First-principles data

InIrSn [F-43m], (111) surface plane; r2SCAN+rVV10; surface energy γ 1.08 J/m²
β-C2O4Zn; r2SCAN; compression modulus 55 GPa
Pb4PtIr3O14 [C2/m], neutral O vacancy, O-rich; r2SCAN; energy of formation 2.02 eV
MgN2V [P2/c]; r2SCAN; mass density 4.57 g/cm^3; decomposition energy (negative if stable) 23 meV per atom; E_coh 5.17 eV/atom